First-principles data

gallium arsenide, antimony substitutional on gallium, net spin 1 μB at charge +1 and 0 μB at charge 0
functional: r²SCAN
generalized coordinate change ΔQ, charge states +1/0: 2.68 amu^½ Å
largest shift in atomic position between the relaxed +1 and 0 charge states: 0.11 Å

Ge(GeH<sub>3</sub>)(OH)<sub>2</sub>-GeH<sub>3</sub> + HF reaction in water (Ge-Ge cleavage, Ge cluster model), 4 further explicit waters, etchant at 1 mol/L, associative path
functional: ωB97M-V/SMD//B3LYP-D4
remark: this method missed its lab check; ωB97M-V's barriers for Ge and SiGe are far above those from measured etch rates
largest free energy barrier at 25 °C measured from the reactants or any preceding minimum: 129.5 kJ mol⁻¹
base-10 logarithm of the per-bond Eyring rate in s⁻¹ at 25 °C and an etchant concentration of 1 mol L⁻¹: -9.9
log10 of the dilute-limit bimolecular TST rate constant per bond in M⁻¹ s⁻¹ at 25 °C: -9.9

anatase TiO2 (space group I41/amd), N migration by the interstitial mechanism, path: the lowest for long-range travel within one plane, charge -1
functional: HSE
remark: not checked against measurements
barrier height for migration: 2.23 eV
pressure derivative of the migration barrier, dE_m/dP: -0.4 Å³
dE_m/dε for in-plane biaxial strain, (001) plane (ε > 0 in tension): 19 meV/%
min. dE_m/dε over orientations (uniaxial stress ∥ [100], tensile ε > 0): -23 meV/%
largest (most positive) strain coefficient of the migration energy among orientations, under uniaxial tension along [100]: 38 meV/%

YAl<sub>3</sub>N<sub>4</sub> (space group #8), boron in an interstitial position, an ordered alloy
functional: HSE
remark: a lower state may be missing; the guest may have taken a host atom's site; a charge may not be stable; this method missed its lab check on levels
spectral width of the emission at T = 300 K (h⁺ capture, initial q = +2): 0.57 eV

surface reaction CH<sub>3</sub>CH(CH<sub>3</sub>)OH(ads) → CH<sub>3</sub>CH(CH<sub>3</sub>)O(ads) + H(ads) on Ir(111) precovered with 1.9 ethylcyclopentadienyl groups per nm², 1.61 nm² cell
functional: optB88-vdW//rev-vdW-DF2
remark: the same calculation in rev-vdW-DF2 missed its lab check on clean surfaces' barriers; any barrier to entering the layer is left out
transition-state energy referenced to the vapour-phase reactant: -0.27 eV

bare NiO(100), etch step *OH + *OH → *O + H2O(g) (H2O forming from OH and a neighbouring OH; once the site has reacted with 2 HF), 1.38 nm² cell
functional: r2SCAN+rVV10
remark: no Hubbard U; the initial surface may have a lower form; the reference surface relaxed to a lower form
ΔE<sub>ZPE</sub> for the reaction to the separated products: -0.14 eV

activated complex through which GaH<sub>2</sub>F and SiH<sub>4</sub> exchange ligands in the gas phase to form GaH<sub>3</sub> and SiH<sub>3</sub>F, singlet path
functional: ωB97X-D3(BJ)
unsigned imaginary frequency ν<sub>i</sub>: 310 cm-1
r(Ga–Si) for the extra bond linking the two reactants: 2.81 Å
Mayer bond order of the additional Ga–Si bond between the two reactants: 0.20
q<sub>Hirshfeld</sub> (first reactant fragment): 0.01 e

gallium nitride, tantalum in an interstitial position, net spin 0 μB at charge +3 and 1 μB at charge +2
functional: HISS
remark: the same atoms are lower as another defect; other motions may carry the capture; such barriers missed their lab check, and real ones can be far lower
activation barrier for capture of a hole at charge +2, Marcus model: 1.18 eV

diffusion of the Co self-interstitial along the coincidence interface of Si-terminated CoSi2(111) with bcc Ta(110), matched at 5:8 surface cells, rotated by 24.7°, Ta strained by 0.5% and -1.5%
functional: r²SCAN
remark: this method missed its lab check; an idealized interface
energy barrier to migration along [-101]: 2.73 eV
energy barrier to migration along [1-21]: 2.73 eV
minimum migration barrier over directions, relative to the bulk value: 0.03 eV
migration barrier in the easiest direction minus the bulk's, plus the segregation energy: 0.25 eV

a-In-Zn-O (cation ratio In:Zn = 1:1), O atom (neighbours Zn at 1.96 Å (which has 4 O), In at 2.11 Å (5 O), In at 2.17 Å (4 O), In at 2.37 Å (6 O); 2.52 Å from the defect) at an O vacancy (charge +2; the missing O was bonded to 4 In; nearest metals In at 2.2 Å, In at 2.3 Å, In at 2.4 Å, In at 2.8 Å and Zn at 3.2 Å)
functional: LAK ΔSCF on r2SCAN geometries
remark: not checked against measurements; a learned potential made the glass; without the cell's charged background, about 0.2 eV higher per unit of positive charge
O 1s binding energy relative to the average for oxygen in the defect-free film: 1.00 eV

gas-phase electron-impact dissociative ionization VCl<sub>3</sub>(NiPr<sub>2</sub>) + e⁻ → VCl<sub>2</sub>(NiPr<sub>2</sub>)⁺ (rearranged) + Cl + 2e⁻
functional: r2SCAN-D4//ωB97X-D3(BJ)
remark: not checked against measurements; a ground state's spin is unsure
thermodynamic threshold (T = 0 K): 10.97 eV

S diffusion along the coincidence interface of Cu(111) with N-terminated WC-type TaN(0001), matched at 4:3 surface cells, rotated by 30°, TaN strained by -0.6% and -0.6%
functional: r²SCAN
remark: this method missed its lab check; an idealized interface
energy difference between substitutional S and the most stable state of S there: 0.00 eV
energy of the S_Cu–V_Cu pair relative to the most stable S state there: 0.04 eV

bare Ru(0001), band of the antisymmetric stretch of H bonded to B and Ru (mixed with the symmetric stretch of H bonded to B and Ru; the lower in wavenumber of 2 such; one mode per cell) at the reacting site after the step BH3 → BH2* + H*, 1.0 nm² cell
functional: GGA-PBEsol
remark: not checked against measurements; the product may have lower forms
IR band intensity per simulation cell (electric field along the surface normal): 0.0 km/mol

aqueous cleavage of the Ge-Ge bond of Ge(OGeH3)2(GeH3)-GeH3 (a cluster model of germanium under its native oxide) by water, 3 further explicit waters, in pure water, associative path
functional: ωB97M-V/SMD//B3LYP-D4
remark: this method missed its lab check
E<sub>el</sub>(reactant complex) − E<sub>el</sub>(separated reactants): -45.0 kJ mol⁻¹
electronic energy of TS1 (Ge–O bond formation and 2 H transfers) relative to the separated reactants: 47.2 kJ mol⁻¹
E<sub>el</sub>(INT1, adduct) − E<sub>el</sub>(separated reactants): 39.9 kJ mol⁻¹
electronic energy change from the separated reactants to the second transition state, in which the Ge–Ge bond is cleaved: 81.8 kJ mol⁻¹
electronic energy of the post-cleavage intermediate Int2 (new ligand on the central atom) relative to the separated-reactant asymptote: 71.6 kJ mol⁻¹
electronic energy of the third transition state (hydrogen transfer) with respect to the separated reactants: 75.2 kJ mol⁻¹

Cu monomer at a close-packed step on Au(100)
functional: r2SCAN+rVV10
remark: this method missed its lab check on barriers
activation energy for adatom hopping on the upper terrace: 0.855 eV
barrier to adatom hopping along the ascending step edge, on the lower terrace side: 0.563 eV
step-down diffusion barrier via the hopping mechanism, relative to the upper-edge site: 1.039 eV
ΔE<sub>ES</sub> for the hopping mechanism, E<sub>TS</sub>(descent) − E<sub>TS</sub>(terrace): 0.180 eV
step-down diffusion barrier via atomic exchange, relative to the upper-edge site: 0.441 eV
Ehrlich-Schwoebel (ES) barrier, exchange mechanism, as descent saddle minus terrace saddle: -0.417 eV

(W, N) co-doped rutile TiO<sub>2</sub> with 1 W replacing Ti and 2 N replacing O in 16 formula units, lowest arrangement found, stress-free, space group Fmm2, the ideal rutile cell's axes a ≤ b
functional: LDA
remark: not checked against measurements; undoped rutile TiO2 comes out much too soft; includes local shifts around the defects
average Ti polar off-centering along a: 0.000 Å
average polar displacement of Ti along b: 0.000 Å
mean Ti polar displacement ⟨u<sub>c</sub>⟩: 0.039 Å